{"compound": "a-InGaZnO₄ model prepared by cooling at 3 K/ps", "system": "O atom (of a hydroxyl; neighbours Ga at 1.94 Å (which has 5 O), In at 2.29 Å (6 O), In at 2.62 Å (6 O); H at 0.972 Å; 0.97 Å from the defect) at interstitial H (charge +1; as a hydroxyl; nearest metals Ga at 2.5 Å, In at 2.7 Å, Ga at 2.9 Å, In at 3.1 Å and Zn at 3.1 Å)", "method": "LAK with a full core hole on r2SCAN geometries", "remark": "such values missed their lab check; a learned potential made the glass", "O K-edge NEXAFS onset shift referenced to the same atom without the defect [eV]": 1.84, "O K-edge XANES centroid shift (same atom, with defect minus without) [eV]": 0.76}